Computed values

According to r2SCAN meta-GGA, an ordered alloy with Bi on 1 of 8 P sites in InP (F-43m) (neutral In8P7Bi cell of symmetry F-43m, in shear on (111) along [11-2], other stresses relaxed) has a volume change (at 35% shear strain) of -5.4 %, a volume change (at 38.5% shear strain) of -6.1 % and a volume change (at 42% shear strain) of -6.9 %.

According to r2SCAN meta-GGA, zinc monosulfide (F-43m) (in tension along [110], other stresses relaxed) has a volume change (at 30% tensile strain) of 2.6 % and a volume change (at 32.5% tensile strain) of 1.8 %.

According to r2SCAN meta-GGA, PdCu (Pm-3m) (in tension along [111], other stresses relaxed) (remark: past the first instability in r2SCAN) has a volume change (at 25% tensile strain) of 10.4 %.

At the r2SCAN meta-GGA level, ZrN (Fm-3m) (under a constant hydrostatic tension of 2 GPa, in tension along [111], other stresses relaxed, stress and strain counted from the hydrostatic state) (remark: past the first instability in r2SCAN) shows a volume change (at 20% tensile strain) of 11.6 %, a volume change (at 22.5% tensile strain) of 13.5 %, a volume change (at 25% tensile strain) of 15.6 %, a volume change (at 27.5% tensile strain) of 17.7 %, a volume change (at 30% tensile strain) of 19.9 % and a volume change (at 32.5% tensile strain) of 22.2 %.